{"formula": "Li4SrP2", "sg": "R-3m", "xc": "DFT (r2SCAN)", "total (electronic + ionic) dielectric constant": 14.7}
{"formula": "dicesium uranyl tetrachloride (Cs2UO2Cl4)", "sg": "C2/m", "xc": "r2SCAN and r2SCAN+rVV10", "total (electronic + ionic) dielectric constant": 5.7}
{"formula": "Ba3MgMo2O9", "sg": "C2", "xc": "r2SCAN+U and HSE06", "total (electronic + ionic) dielectric constant": 24.4}
{"formula": "BiSbS3", "sg": "Pnma", "xc": "r2SCAN and r2SCAN+rVV10", "total (electronic + ionic) dielectric constant": 77.6}
{"formula": "rock-salt PbSe", "sg": "Fm-3m", "xc": "r2SCAN and r2SCAN+rVV10", "total (electronic + ionic) dielectric constant": 195.0, "measured": "static permittivity = 280 (approximate)"}
{"formula": "Bi2FeTiO6", "sg": "P1", "xc": "r2SCAN+U and HSE06", "total (electronic + ionic) dielectric constant": 41.1}
{"formula": "CsSmO2", "sg": "P63/mmc", "xc": "DFT (r2SCAN)", "total (electronic + ionic) dielectric constant": 18.1}
{"formula": "rock-salt BaTe", "sg": "Fm-3m", "xc": "r2SCAN and r2SCAN+rVV10", "total (electronic + ionic) dielectric constant": 11.1}
{"formula": "Sm2MnTiO6", "sg": "P2_1/c", "xc": "r2SCAN+U and HSE06", "total (electronic + ionic) dielectric constant": 27.1}
{"formula": "Cs6Cr2O7", "sg": "P2_1/c", "xc": "r2SCAN+U and HSE06", "total (electronic + ionic) dielectric constant": 11.2}
{"formula": "CuZnPdF6", "sg": "P-31c", "xc": "r2SCAN and HSE06", "total (electronic + ionic) dielectric constant": 6.0}
{"formula": "half-Heusler ZrRhBi", "xc": "DFT (r2SCAN)", "total (electronic + ionic) dielectric constant": 24.1}
{"formula": "Sr3EuRhO6", "sg": "R-3c", "xc": "r2SCAN and HSE06", "total (electronic + ionic) dielectric constant": 14.5}
{"formula": "indium gallium zinc oxide (ZnInGaO4)", "sg": "Cmcm", "xc": "DFT (r2SCAN)", "total (electronic + ionic) dielectric constant": 13.6}
{"formula": "SrCa2Bi2", "sg": "P-3m1", "xc": "r2SCAN and r2SCAN+rVV10", "total (electronic + ionic) dielectric constant": 13.2}
{"formula": "La2ScTaO7", "sg": "Imma", "xc": "DFT (r2SCAN)", "total (electronic + ionic) dielectric constant": 36.3}